Computed values

We ran WC on MoGeSi [No. 65] and found that its density of states within about 0.4 eV of the Fermi level is 0.187 states/eV per atom.

When HgZnSeS [R3m] (1 + 1 superlattice) is calculated with LDA, the energy of formation is -0.46 eV/atom.

We ran PBE+D3(BJ) on a 2D form of BeSiCS (remark: doubtful) and found that its electron affinity is 4.46 eV.

When Cd2Zn2TeSe2S [No. 160] (superlattice, 1/1 stacking) is calculated with Stillinger-Weber (force field), the shear modulus (Hill average) is 32.47 GPa, the Young's modulus (Hill average) is 83.89 GPa, the elastic constant C11 is 118.2 GPa, the elastic constant C12 is 48.83 GPa, the elastic constant C13 is 39.76 GPa and the elastic constant C33 is 112.2 GPa.

When a 2D form of tantalum disulfide is calculated with PBE+D3(BJ), the energy of formation is -1.08 eV/atom.

When a 2D form of molybdenum ditelluride (double layer, interlayer rotation 180°, Te–Te eclipsed across the interface) is calculated with r2SCAN+rVV10, the ionization energy is 5.05 eV.

We ran PET-OMat-S (machine-learned potential) on Pt3PdGe4 [Pm] and found that its shear modulus (Hill average) is 45.50 GPa, its Young's modulus (Hill average) is 122.9 GPa and its highest zone-centre vibration of the computed cell is 236.5 cm⁻¹.

When PtAg4 [No. 166] is calculated with PET-OMat-S (machine-learned potential), the volume is 17.1 Å³/atom.